In6AlP5As2 in R3m, +3% biaxial strain in the (0001) plane
functional: LAK
directional harmonic mean hole mass ⟨1/mh*⟩⁻¹: 0.231 m0

GaAl7P8 in Pm, -1% uniaxial strain along [010]
functional: optB88-vdW
effective mass of electrons: 0.34 m0